Calculated properties

crystal & symmetry & case & theory & E(ε) − E(0) [meV atom⁻¹] & average in-plane stress (tensile positive) [GPa] \\
\hline
cubic CsPbBr3 & Pm-3m & (111) biaxial strain, ε∥ = +3%, ε⊥ = 0 & DFT (PBEsol) & 9.173 & 1.186 \\